When ZrTaW₈ [P-1] is calculated with EAM (force field), the shear modulus (Hill average) is 129.8 GPa, the Young's modulus (Hill average) is 335.6 GPa, the Poisson's ratio (Hill average) is 0.292, the longitudinal speed of sound in a polycrystal is 5.018 km/s, the transverse speed of sound in a polycrystal is 2.718 km/s and the elastic Debye temperature is 354.9 K. When PdAg₃Zn₄ [P4/mmm] is calculated with HSE06 (remark: without LO-TO splitting), the highest zone-center phonon frequency is 176 cm-1.